Simulation summary

Q: What does LDA give for a (010) thin film of AgCa2Si (about 8 Å thick (on the ordered crystal's own axes))?
A: The vacuum work function is 3.12 eV.